DFT results

| compound | space group | method | theoretical band gap [eV] |
|---|---|---|---|
| MgCr2Ge4O12 | C2, #5 | HSE06 hybrid DFT | 4.40 |